Simulation summary

Within r2SCAN+rVV10, Ba1 In2 Te4 (P4/nbm, #125) is found to have a mean Bader charge on barium atoms of 1.45 e, a mean Bader charge on indium atoms of 0.82 e and a mean Bader charge on tellurium atoms of -0.77 e. Within r2SCAN, TbAu2In (Fm-3m) is found to have a mean Bader charge on terbium atoms of 1.68 e, a mean Bader charge on gold atoms of -1.05 e and a mean Bader charge on indium atoms of 0.42 e. Within r2SCAN, Ag4 Eu1 In8 (I4/mmm, #139) is found to have a mean Bader charge on europium atoms of 1.26 e, a mean Bader charge on silver atoms of -0.35 e and a mean Bader charge on indium atoms of 0.02 e. Within r2SCAN, La1 Ru3 Si2 (P6/mmm, #191) is found to have a mean Bader charge on lanthanum atoms of 1.53 e, a mean Bader charge on ruthenium atoms of -0.90 e and a mean Bader charge on silicon atoms of 0.59 e. B2 F8 Ge1 (C2, #5) was studied in r2SCAN+rVV10, where its mean Bader charge on germanium atoms equals 1.62 e, its mean Bader charge on boron atoms equals 2.52 e and its mean Bader charge on fluorine atoms equals -0.83 e. In5 Rb1 S8 (C2/m, #12) was studied in r2SCAN, where its mean Bader charge on rubidium atoms equals 0.86 e, its mean Bader charge on indium atoms equals 1.43 e and its mean Bader charge on sulfur atoms equals -1.00 e. Within r2SCAN, N1 P3 Se4 Y8 (R-3m, #166) is found to have a mean Bader charge on yttrium atoms of 1.78 e, a mean Bader charge on phosphorus atoms of -2.07 e, a mean Bader charge on nitrogen atoms of -2.07 e and a mean Bader charge on selenium atoms of -1.50 e. Within r2SCAN, La2 Li1 Nb1 O6 (P2<sub>1</sub>/c, #14) is found to have a mean Bader charge on lithium atoms of 0.91 e, a mean Bader charge on lanthanum atoms of 2.16 e, a mean Bader charge on niobium atoms of 2.80 e and a mean Bader charge on oxygen atoms of -1.34 e.